Compound; System; Method; Remark; Result
reaction HfCp2(NH)* → HfCp2* + NH* on Hf/N-terminated HfN(100); -; optB88-vdW//rev-vdW-DF2; "the same calculation in rev-vdW-DF2 missed its lab check; an adsorbate's ring lies on the surface, and has nearly left its metal; the barrier may be far too high, as the path may not begin at the reactant's lowest pose"; forward activation barrier from the adsorbed reactant 2.10 eV
antipolar orthorhombic (Pbca) ZrO2 with Mg on 3.12% of cation sites, compensating vacancies on 1.56% and uncompensated vacancies on 3.12% of O sites; stress-free, one quasi-random Zr31MgO61 cell; r2SCAN+rVV10; -; "ECN(Mg) 5.9; mean bond distance of Mg to its bonded neighbours 2.129 Å; ECN(Zr) 6.5; mean bond distance of Zr to its bonded neighbours 2.142 Å; ECN(O) 3.4; mean bond distance of O to its bonded neighbours 2.141 Å"